Relaxed structures from a DFT study of N on O's site near the interface of amorphous HfO2 on amorphous InGaZn4O7

They can include metastable forms and reference structures, such as a clean host or a free molecule. Learned potentials proposed many of the starting structures, and made any amorphous part.

A periodic cell (Ga11Hf40In11NO156Zn44, charge +3), relaxed in r2SCAN:
263
Lattice="11 0 0 0 11 0 0 0 26.5684" pbc="T T T"
O 4.326 8.742 0.077
O 0.15 7.13 0.385
O 3.122 6.511 0.549
O 6.751 8.975 0.881
In 1.559 2.488 0.985
O 9.711 9.431 0.961
Zn 0.058 10.842 1.021
Zn 7.41 7.143 1.089
O 1.894 10.036 1.071
O 6.22 5.611 1.302
Zn 2.895 8.402 1.41
Zn 5.944 1.868 1.495
O 5.244 0.027 1.572
O 1.342 4.458 1.551
In 7.971 10.5 1.607
Zn 4.46 6.01 1.971
Zn 3.351 0.036 2.099
O 10.874 1.545 2.098
Zn 10.223 7.844 2.154
O 7.804 1.431 2.342
Zn 5.563 9.091 2.53
O 2.668 1.797 2.574
O 5.377 3.321 2.596
O 8.918 4.111 2.668
Zn 6.945 4.399 2.681
Ga 9.303 2.348 2.821
O 8.467 7.226 2.755
O 4.196 7.812 2.832
Zn 1.463 5.162 3.314
O 3.449 5.423 3.597
O 0.111 6.521 3.606
O 7.048 9.909 3.58
Zn 0.986 1.812 3.799
In 3.75 3.22 3.799
O 10.268 9.167 3.918
O 3.965 10.514 3.959
In 9.052 5.686 4.125
Zn 5.764 0.192 4.365
O 1.73 3.507 4.48
Zn 8.243 8.668 4.461
O 9.949 1.856 4.557
O 7.108 4.84 4.622
Ga 3.606 7.036 4.591
O 2.175 8.329 4.555
Zn 10.131 10.918 4.738
Ga 0.388 7.941 4.778
O 5.034 2.008 5.027
O 1.267 0.263 5.124
Ga 2.736 10.001 5.169
Zn 6.382 3.312 5.452
O 8.285 7.159 5.66
O 5.061 7.354 5.663
O 10.064 4.925 5.859
Zn 1.047 4.633 5.982
Zn 9.545 3.042 6.135
Zn 6.523 6.1 6.072
O 8.883 10.343 6.112
O 2.373 6.05 6.265
O 5.995 10.805 6.37
O 0.082 7.885 6.582
Ga 1.161 1.295 6.689
O 7.753 2.371 6.745
Zn 5.376 8.945 6.704
Zn 4.652 1.26 6.765
O 5.336 4.442 6.85
Ga 7.675 0.453 6.935
O 3.294 9.448 6.876
O 0.433 2.94 6.963
In 9.466 6.511 7.324
O 2.838 1.078 7.43
Zn 10.175 9.506 7.371
Zn 3.701 5.228 7.463
Zn 1.972 7.589 7.55
O 0.099 0.221 7.748
O 7.627 5.446 7.928
O 6.349 8.276 8.309
In 6.566 3.574 8.386
O 5.207 1.952 8.513
Ga 2.648 10.384 8.467
O 7.692 0.204 8.754
Zn 0.62 3.814 8.763
O 10.667 5.505 8.762
O 3.484 6.813 8.834
O 9.395 8.318 8.762
O 2.588 4.069 8.875
O 1.474 8.989 8.865
Zn 3.29 2.277 9.216
Zn 4.617 8.287 9.359
Ga 0.226 0.838 9.488
In 6.713 6.373 9.537
Zn 5.736 0.453 9.583
O 4.193 10.17 9.586
In 7.699 9.271 9.783
O 2.032 0.673 9.86
O 10.716 2.517 9.892
O 5.322 4.824 10.007
In 10.933 8.839 10.306
Zn 8.218 1.279 10.427
O 7.331 3.041 10.386
In 3.262 5.414 10.423
O 10.104 10.771 10.425
Ga 10.234 5.832 10.491
O 6.045 7.907 10.796
O 8.372 6.046 10.869
O 4.01 2.029 11.072
O 6.848 10.892 11.098
O 0.484 7.021 11.156
Zn 5.534 3.279 11.329
O 8.868 8.793 11.528
In 3.329 10.901 11.512
Zn 8.363 4.186 11.605
Zn 10.749 2.552 11.849
O 10.359 4.471 11.76
O 1.567 9.702 11.929
O 2.219 4.517 12.07
O 3.666 6.774 12.107
Zn 2.054 7.869 12.207
O 9.043 1.528 12.268
Zn 9.332 10.547 12.252
Zn 2.702 2.596 12.435
Ga 5.14 7.85 12.419
Zn 8.17 7.296 12.514
O 4.599 9.582 12.609
Zn 6.246 10.68 12.921
Zn 0.569 5.437 13.023
O 0.954 1.701 13.145
O 5.086 3.94 13.124
O 3.683 0.822 13.492
O 8.106 4.025 13.537
O 6.392 7.002 13.474
Zn 0.985 10.719 13.538
Zn 3.463 5.096 13.558
O 6.465 1.518 13.745
Ga 8.181 2.187 13.807
O 9.477 6.611 13.795
O 1.334 7.147 13.858
O 10.115 9.954 13.947
Zn 6.378 5.003 13.997
Zn 10.614 8.081 14.265
O 2.942 3.142 14.395
O 6.931 9.55 14.364
O 10.976 4.257 14.634
Hf 4.778 2.155 14.681
Zn 3.966 10.234 14.713
Hf 1.114 2.696 15.045
O 4.287 8.293 15.044
O 1.986 9.87 15.036
O 9.178 1.395 15.122
Hf 9.21 5.172 15.2
O 3.072 5.763 15.37
Hf 8.536 10.279 15.363
O 7.207 5.823 15.576
Hf 2.427 7.676 15.562
Hf 6.376 7.779 15.58
O 5.185 3.744 15.963
O 4.702 0.684 16.106
O 0.438 8.097 16.139
O 8.318 8.263 16.1
O 0.656 1.189 16.247
O 8.217 3.671 16.197
O 7.429 0.449 16.608
O 2.033 3.227 16.82
O 9.89 10.026 16.799
Hf 0.927 10.264 16.799
Hf 3.494 4.603 17.004
O 9.696 5.936 16.958
O 5.365 6.489 17.032
Hf 8.784 1.985 17.164
O 5.785 9.055 17.174
Hf 6.663 4.638 17.339
Hf 9.933 7.896 17.473
O 2.62 8.727 17.478
Hf 5.785 0.02 17.738
O 10.394 3.408 17.937
O 2.939 6.176 18.14
O 7.326 2.788 18.317
Hf 4.423 7.82 18.259
O 1.852 0.239 18.369
O 10.139 1.012 18.421
Hf 0.987 2.148 18.393
O 4.952 4.254 18.438
O 0.165 9.265 18.631
O 7.759 5.752 18.758
O 0.184 6.478 18.933
Hf 9.711 4.981 19.05
O 8.605 8.57 18.958
O 7.452 0.153 19.119
O 4.413 9.879 19.115
O 5.109 1.498 19.236
O 2.333 3.745 19.209
Hf 1.973 9.353 19.498
Hf 9.385 10.495 19.506
O 5.685 7.31 19.761
Hf 1.817 5.687 19.901
Hf 4.237 3.35 20.08
Hf 7.689 7.37 20.192
O 3.066 7.72 20.21
Hf 7.303 1.981 20.336
O 8.752 3.538 20.298
O 0.728 1.904 20.507
Hf 4.465 0.148 20.683
O 0.061 4.556 20.66
O 9.071 0.992 20.904
O 9.177 6.313 20.89
O 2.491 10.605 20.938
O 5.996 3.517 21.048
O 3.583 5.061 21.098
O 0.646 8.703 21.172
N 10.754 9.819 21.21
O 3.544 1.87 21.375
O 6.257 0.581 21.523
Hf 10.101 2.701 21.492
O 9.395 9.314 21.452
Hf 4.86 7.63 21.598
O 6.95 8.397 21.909
O 1.393 6.206 22.023
Hf 1.769 1.07 22.084
O 4.69 9.592 22.058
Hf 10.343 5.799 22.396
O 6.048 6.169 22.451
O 7.844 2.673 22.654
Hf 6.578 4.23 22.899
O 10.87 1.31 23.029
O 1.768 3.35 22.979
Hf 2.969 4.871 23.037
Hf 6.525 10.219 22.97
O 10.299 3.948 23.126
O 3.581 7.21 23.11
Hf 1.649 8.065 23.068
O 1.322 10.116 23.218
Hf 10.04 10.299 23.226
O 8.415 5.692 23.433
O 8.258 0.19 23.51
O 4.638 3.736 23.629
O 10.927 7.327 23.863
O 2.424 1.174 24.027
Hf 7.237 7.243 24.123
O 8.682 8.735 24.069
O 5.694 0.699 24.294
O 5.885 8.907 24.499
Hf 0.515 2.679 24.597
Hf 7.736 1.718 24.733
O 2.454 5.815 24.767
O 7.203 3.777 24.905
Zn 9.11 4.4 24.901
O 2.321 8.578 24.941
Hf 4.067 2.143 24.958
O 5.668 6.246 25.135
O 10.779 9.952 25.134
O 9.533 2.289 25.178
Hf 3.953 7.305 25.323
Hf 1.899 10.569 25.255
O 10.958 4.437 25.568
O 2.399 3.202 25.731
Hf 9.927 8.196 25.66
O 8.318 6.957 25.896
O 3.72 0.321 25.956
O 0.794 1.125 26.127
Hf 5.535 10.302 26.142
Zn 5.968 4.579 26.23
O 7.333 0.431 26.306
O 5.267 2.737 26.401
Hf 1.326 5.584 26.481

A periodic cell (Ga11Hf40In11NO156Zn44, charge +3), relaxed in r2SCAN:
263
Lattice="11 0 0 0 11 0 0 0 26.5684" pbc="T T T"
O 3.298 6.492 0.432
O 0.417 7.083 0.509
O 6.792 8.903 0.787
In 1.716 2.446 0.938
Zn 7.512 7.12 1.103
O 9.735 9.278 1.148
O 1.985 10.076 1.062
Zn 0.113 10.7 1.109
O 6.297 5.593 1.196
Zn 6.068 1.841 1.329
Zn 2.927 8.368 1.311
O 1.431 4.397 1.587
In 7.982 10.433 1.566
O 5.335 10.998 1.584
Zn 4.526 5.926 1.898
O 10.955 1.475 1.982
Zn 3.446 0.006 2.123
O 7.867 1.371 2.292
O 5.338 3.299 2.348
Zn 10.302 7.714 2.28
Zn 5.624 9.035 2.44
O 2.714 1.741 2.587
O 8.937 4.025 2.639
Zn 6.957 4.308 2.598
O 4.24 7.774 2.727
Ga 9.38 2.267 2.752
O 8.503 7.114 2.785
Zn 1.518 5.083 3.36
O 7.097 9.812 3.545
O 3.525 5.386 3.561
In 3.831 3.178 3.744
O 0.141 6.404 3.674
Zn 1.043 1.751 3.775
O 10.322 9.043 3.999
O 4.003 10.424 3.967
In 9.044 5.564 4.144
Zn 5.812 0.097 4.334
O 10.024 1.765 4.485
O 1.806 3.434 4.493
O 7.057 4.76 4.542
Ga 3.714 7.05 4.453
O 2.222 8.241 4.549
Zn 8.274 8.569 4.462
Ga 0.45 7.814 4.85
Zn 10.173 10.823 4.751
O 5.091 1.95 4.957
O 1.298 0.186 5.112
Ga 2.763 9.926 5.176
Zn 6.435 3.237 5.47
O 5.095 7.315 5.607
O 8.279 7.053 5.667
O 10.034 4.804 5.871
Zn 1.027 4.509 6
Zn 6.513 6.018 6.05
Zn 9.561 2.907 6.113
O 8.9 10.284 6.12
O 2.286 5.921 6.342
O 6.005 10.743 6.341
O 0.074 7.782 6.631
Ga 1.182 1.196 6.692
Zn 4.656 1.2 6.713
O 7.77 2.283 6.728
Zn 5.371 8.885 6.704
O 5.347 4.374 6.829
Ga 7.673 0.371 6.948
O 3.316 9.393 6.883
O 0.416 2.822 6.962
In 9.453 6.412 7.344
O 2.859 1.003 7.43
Zn 3.681 5.115 7.431
Zn 10.162 9.414 7.391
Zn 1.92 7.428 7.625
O 0.136 0.104 7.754
O 7.618 5.358 7.938
O 6.336 8.199 8.297
In 6.548 3.503 8.402
O 5.21 1.871 8.479
Ga 2.631 10.286 8.476
O 7.67 0.128 8.768
Zn 0.607 3.726 8.765
O 10.657 5.422 8.789
O 3.486 6.711 8.82
O 9.378 8.231 8.776
O 2.576 3.963 8.859
O 1.476 8.876 8.896
Zn 3.281 2.176 9.207
Zn 4.592 8.201 9.331
Ga 0.207 0.746 9.495
In 6.7 6.292 9.541
Zn 5.694 0.384 9.591
O 4.171 10.077 9.611
In 7.675 9.197 9.785
O 2.015 0.571 9.862
O 10.702 2.429 9.886
O 5.304 4.74 9.996
In 10.922 8.756 10.341
O 7.312 2.971 10.399
In 3.23 5.321 10.4
O 10.08 10.687 10.435
Zn 8.161 1.201 10.471
Ga 10.202 5.744 10.518
O 6.015 7.833 10.774
O 8.338 5.965 10.894
O 4.002 1.928 11.058
O 6.784 10.812 11.115
O 0.437 6.935 11.209
Zn 5.515 3.192 11.328
O 8.824 8.712 11.528
In 3.294 10.789 11.538
Zn 8.323 4.111 11.655
Zn 10.703 2.466 11.842
O 10.322 4.386 11.787
O 1.522 9.605 11.948
O 2.178 4.417 12.031
O 3.611 6.696 12.076
O 9.002 1.457 12.304
Zn 1.996 7.779 12.32
Zn 9.258 10.468 12.253
Zn 2.676 2.504 12.409
Ga 5.1 7.754 12.369
Zn 8.149 7.226 12.545
O 4.517 9.443 12.701
Zn 6.145 10.641 12.946
O 0.929 1.607 13.116
O 5.064 3.873 13.105
Zn 0.505 5.384 13.062
O 3.716 0.724 13.484
Zn 3.435 5.03 13.469
O 6.317 6.955 13.49
Zn 0.898 10.626 13.541
O 8.072 3.971 13.581
O 6.459 1.475 13.756
Ga 8.184 2.139 13.886
O 9.415 6.554 13.856
Zn 6.33 4.928 14.04
O 1.264 7.055 13.96
O 10.035 9.886 13.951
O 6.93 9.513 14.335
O 2.9 3.041 14.375
Zn 10.552 8.021 14.369
Hf 4.759 2.137 14.662
O 10.932 4.209 14.664
Zn 3.814 10.159 14.776
Hf 1.054 2.618 15.001
O 1.855 9.81 15.06
O 9.246 1.389 15.18
O 3.125 5.678 15.237
Hf 9.168 5.104 15.276
O 4.158 8.282 15.429
Hf 8.499 10.317 15.362
Hf 6.384 7.779 15.544
O 7.186 5.809 15.56
Hf 2.298 7.48 15.774
O 5.169 3.738 15.957
O 4.585 0.733 16.123
O 8.249 8.277 16.168
O 0.7 1.174 16.286
O 8.155 3.618 16.255
O 0.318 8.026 16.25
O 7.321 0.586 16.463
O 1.922 3.269 16.777
O 9.83 10.018 16.777
Hf 0.867 10.252 16.833
Hf 3.425 4.582 16.92
O 9.549 5.944 17.039
O 5.462 6.597 17.067
O 5.877 9.231 17.093
Hf 8.654 1.941 17.358
Hf 6.621 4.754 17.367
O 2.48 8.889 17.518
Hf 9.778 7.967 17.582
Hf 5.757 0.175 17.676
O 2.729 6.351 17.668
Hf 4.437 8.1 17.998
O 10.29 3.408 18.142
O 10.189 0.966 18.412
Hf 0.947 2.175 18.36
O 4.862 4.4 18.403
O 1.804 0.27 18.46
O 7.359 3.074 18.479
O 0.051 9.307 18.68
O 7.59 0.528 18.935
O 7.669 5.893 18.859
O 0.091 6.562 18.895
O 4.379 10.063 18.939
O 2.325 3.945 19.105
Hf 9.588 5.077 19.101
O 5.097 1.651 19.185
O 8.544 8.738 19.245
Hf 1.874 9.438 19.499
O 5.644 7.692 19.599
Hf 9.42 10.597 19.694
Hf 1.727 5.812 19.761
Hf 4.185 3.426 20.044
O 2.931 7.664 19.952
Hf 7.246 2.208 20.42
Hf 7.534 7.376 20.374
O 0.822 2.002 20.457
Hf 4.455 0.206 20.576
O 8.664 3.839 20.587
O 0.092 4.672 20.644
O 9.037 1.317 20.845
O 9.261 6.509 20.846
O 5.874 3.696 21.051
O 3.546 5.262 21.062
O 2.65 10.428 21.086
O 3.425 1.892 21.213
O 0.705 8.88 21.243
N 0.127 10.25 21.193
Hf 4.533 7.396 21.277
O 6.23 0.617 21.395
Hf 10.232 2.842 21.386
O 4.892 9.39 21.696
O 6.168 6.304 21.819
O 9.872 10.11 21.812
Hf 1.706 0.897 22.048
O 1.339 6.339 22.011
O 7.453 8.536 22.263
Hf 10.302 5.901 22.373
O 7.4 2.711 22.75
O 10.908 1.49 22.921
Hf 6.569 4.507 22.887
Hf 6.389 10.232 22.852
Hf 2.884 4.975 23.014
O 3.562 7.331 23.047
O 10.182 4.037 23.099
Hf 1.545 8.19 23.101
O 1.779 3.4 23.235
O 8.032 0.234 23.447
O 8.37 5.948 23.355
O 1.041 10.214 23.448
O 4.639 3.973 23.604
O 2.816 0.947 23.803
Hf 9.911 10.829 23.892
O 10.921 7.352 23.967
Hf 7.446 7.588 24.153
O 5.612 0.676 24.27
Hf 0.217 2.833 24.546
O 5.856 8.966 24.481
O 8.855 9.04 24.549
Hf 7.447 1.843 24.686
O 2.47 5.941 24.71
O 5.824 6.301 24.822
O 9.488 1.712 24.946
Hf 4.014 2.273 24.872
O 7.516 3.978 24.915
O 2.424 8.693 24.884
Zn 9.066 5.062 25.193
Hf 4.071 7.395 25.183
Hf 2.028 10.667 25.305
O 10.965 10.102 25.642
O 10.879 4.496 25.653
O 1.007 1.431 25.838
Hf 10.187 8.207 25.85
O 2.725 3.468 25.916
O 8.583 6.877 25.94
O 5.675 2.663 26.027
O 3.74 0.577 26.115
Zn 6.096 4.644 26.093
Hf 5.524 10.404 26.097
O 7.309 0.423 26.296
Hf 1.533 5.482 26.495
O 4.326 8.822 26.564

A periodic cell (Ga11Hf40In11NO156Zn44, charge +4, net moment 1 μB), relaxed in r2SCAN:
263
Lattice="11 0 0 0 11 0 0 0 26.5684" pbc="T T T"
O 3.288 6.474 0.433
O 0.405 7.028 0.528
O 6.738 8.869 0.825
In 1.705 2.388 0.918
Zn 7.498 7.101 1.13
O 9.727 9.238 1.142
O 1.983 10.058 1.064
O 6.285 5.576 1.212
Zn 0.114 10.63 1.16
Zn 6.117 1.804 1.372
Zn 2.939 8.353 1.365
O 1.372 4.337 1.571
In 7.972 10.38 1.602
O 5.359 10.972 1.617
Zn 4.531 5.946 1.932
O 10.958 1.435 1.955
Zn 3.463 0.001 2.119
O 7.89 1.32 2.338
Zn 10.306 7.668 2.275
O 5.375 3.26 2.366
Zn 5.597 8.995 2.54
O 2.715 1.725 2.579
O 8.952 4.004 2.634
Zn 6.971 4.298 2.606
Ga 9.397 2.247 2.751
O 8.509 7.095 2.792
O 4.202 7.742 2.777
Zn 1.51 5.049 3.326
O 3.518 5.341 3.542
O 7.095 9.784 3.572
In 3.844 3.157 3.732
O 0.158 6.395 3.672
Zn 1.058 1.74 3.77
O 10.319 9.049 3.983
O 4.025 10.423 3.968
In 9.068 5.549 4.146
Zn 5.831 0.112 4.336
O 10.062 1.767 4.482
O 1.821 3.421 4.486
O 7.089 4.757 4.543
O 2.211 8.252 4.534
Zn 8.297 8.572 4.49
Ga 3.619 6.937 4.584
Ga 0.446 7.827 4.834
Zn 10.195 10.825 4.76
O 5.112 1.95 4.959
O 1.317 0.182 5.112
Ga 2.778 9.916 5.165
Zn 6.461 3.233 5.463
O 5.098 7.3 5.607
O 8.307 7.048 5.673
O 10.09 4.822 5.871
Zn 1.091 4.543 5.966
Zn 6.535 6.024 6.034
Zn 9.607 2.923 6.113
O 8.921 10.27 6.12
O 2.42 5.985 6.198
O 6.023 10.744 6.346
O 0.122 7.788 6.629
Ga 1.208 1.216 6.678
Zn 4.686 1.211 6.715
O 7.808 2.288 6.714
Zn 5.398 8.879 6.675
O 5.377 4.384 6.818
Ga 7.701 0.376 6.938
O 0.472 2.857 6.949
O 3.303 9.361 6.884
In 9.484 6.427 7.343
O 2.884 1.002 7.417
Zn 3.726 5.154 7.426
Zn 10.209 9.429 7.399
Zn 2.001 7.533 7.555
O 0.129 0.155 7.739
O 7.651 5.369 7.939
O 6.359 8.221 8.289
In 6.579 3.523 8.389
O 5.227 1.9 8.477
Ga 2.648 10.322 8.473
Zn 0.627 3.758 8.749
O 7.687 0.152 8.76
O 2.601 4.014 8.822
O 10.688 5.454 8.787
O 3.49 6.757 8.78
O 9.402 8.258 8.782
O 1.475 8.932 8.886
Zn 3.3 2.22 9.188
Zn 4.615 8.238 9.313
Ga 0.217 0.787 9.482
In 6.714 6.327 9.517
Zn 5.714 0.406 9.576
O 4.183 10.11 9.604
In 7.701 9.228 9.783
O 2.028 0.621 9.85
O 10.716 2.472 9.873
O 5.307 4.788 9.981
In 10.939 8.801 10.34
Zn 8.177 1.232 10.449
O 7.32 3.006 10.393
In 3.235 5.374 10.376
O 10.097 10.734 10.438
Ga 10.22 5.792 10.507
O 6.033 7.869 10.767
O 8.353 6.02 10.876
O 3.999 1.984 11.05
O 6.8 10.844 11.105
O 0.452 6.978 11.214
Zn 5.515 3.241 11.31
O 8.846 8.77 11.544
In 3.3 10.843 11.521
Zn 8.332 4.163 11.624
Zn 10.71 2.518 11.823
O 10.328 4.436 11.781
O 2.184 4.473 12.01
O 1.524 9.659 11.952
O 3.614 6.747 12.059
O 9.012 1.498 12.279
Zn 2.009 7.834 12.314
Zn 9.292 10.518 12.269
Zn 2.668 2.557 12.39
Ga 5.102 7.806 12.352
Zn 8.135 7.275 12.514
O 4.526 9.499 12.685
Zn 6.162 10.672 12.927
Zn 0.542 5.43 13.029
O 0.918 1.67 13.121
O 5.07 3.921 13.094
O 3.684 0.773 13.475
Zn 3.448 5.079 13.454
O 6.319 7.015 13.481
Zn 0.921 10.695 13.539
O 8.081 4.026 13.558
O 6.44 1.513 13.729
Ga 8.156 2.185 13.815
O 9.406 6.634 13.836
Zn 6.339 4.985 14.008
O 1.259 7.116 13.956
O 10.038 9.964 14.012
Zn 10.557 8.088 14.332
O 2.899 3.1 14.353
O 6.898 9.572 14.372
Hf 4.742 2.169 14.641
O 10.946 4.276 14.658
Zn 3.828 10.195 14.755
Hf 1.06 2.68 14.997
O 9.172 1.442 15.149
O 1.867 9.873 15.059
Hf 9.181 5.193 15.232
O 3.103 5.718 15.226
O 4.157 8.298 15.367
Hf 8.468 10.34 15.397
O 7.178 5.856 15.544
Hf 6.367 7.812 15.542
Hf 2.304 7.536 15.755
O 5.162 3.772 15.945
O 4.582 0.756 16.101
O 8.159 3.716 16.217
O 0.301 8.141 16.233
O 8.252 8.316 16.163
O 0.611 1.229 16.263
O 7.313 0.608 16.519
O 1.979 3.259 16.772
Hf 0.841 10.3 16.806
Hf 3.437 4.625 16.901
O 9.732 10.115 16.94
O 9.55 6.001 17.021
O 5.455 6.604 17.061
O 5.821 9.234 17.117
Hf 8.687 2.05 17.2
Hf 6.612 4.754 17.338
O 2.488 8.915 17.494
Hf 9.789 7.976 17.584
Hf 5.71 0.177 17.682
O 2.765 6.397 17.671
O 10.34 3.497 17.991
Hf 4.415 8.063 18.029
Hf 0.958 2.23 18.348
O 1.782 0.322 18.391
O 10.116 1.13 18.427
O 7.292 2.946 18.381
O 4.861 4.416 18.398
O 0.1 9.374 18.683
O 7.652 5.816 18.857
O 0.091 6.566 18.909
O 7.45 0.342 19.022
O 4.281 10.049 18.988
O 2.313 3.951 19.122
Hf 9.605 5.058 19.067
O 5.062 1.622 19.213
O 8.562 8.639 19.226
Hf 1.93 9.474 19.458
Hf 9.316 10.626 19.453
O 5.625 7.685 19.628
Hf 1.697 5.795 19.816
Hf 4.214 3.448 20.036
O 2.906 7.673 20.009
Hf 7.228 2.103 20.38
O 8.695 3.642 20.42
Hf 7.516 7.317 20.37
O 0.82 1.966 20.467
Hf 4.4 0.203 20.621
O 0.067 4.618 20.625
O 9.017 1.076 20.893
O 9.213 6.402 20.861
O 5.925 3.649 21.021
O 3.551 5.241 21.092
O 2.48 10.577 21.051
O 0.6 8.748 21.156
N 10.587 9.688 21.176
O 3.47 1.963 21.273
Hf 4.527 7.393 21.324
Hf 10.189 2.715 21.357
O 6.161 0.631 21.464
O 4.801 9.413 21.738
O 6.145 6.245 21.821
O 1.328 6.259 22.038
Hf 1.816 1.086 22.194
O 9.864 9.55 22.24
O 7.369 8.486 22.265
Hf 10.28 5.836 22.387
O 7.466 2.687 22.736
O 10.886 1.409 22.921
Hf 6.57 4.452 22.887
Hf 6.38 10.218 22.879
O 10.18 3.955 23.042
Hf 2.873 4.875 23.024
O 3.52 7.328 23.068
Hf 1.508 8.154 23.115
O 1.797 3.233 23.222
O 8.366 5.911 23.374
O 1.106 10.233 23.382
O 8.038 0.195 23.495
O 4.645 3.923 23.609
O 2.977 0.856 23.838
O 10.905 7.294 23.98
Hf 9.924 10.77 23.971
Hf 7.424 7.559 24.181
O 5.638 0.65 24.333
O 5.849 8.946 24.5
Hf 0.135 2.797 24.552
O 8.811 9.008 24.634
Hf 7.443 1.805 24.714
O 2.48 5.852 24.7
O 7.5 3.949 24.912
O 5.802 6.29 24.851
O 2.313 8.601 24.914
O 9.484 1.687 24.999
Hf 4.048 2.244 24.959
Zn 9.038 5.042 25.234
Hf 4.038 7.364 25.192
Hf 2.075 10.608 25.326
O 10.873 4.484 25.616
O 10.993 10.046 25.634
O 1.056 1.401 25.75
Hf 10.185 8.148 25.869
O 2.76 3.461 25.962
O 8.569 6.831 25.967
O 5.711 2.638 26.065
Zn 6.097 4.63 26.114
Hf 5.541 10.371 26.145
O 3.741 0.572 26.195
O 7.335 0.397 26.334
Hf 1.544 5.44 26.506
O 4.246 8.845 26.523
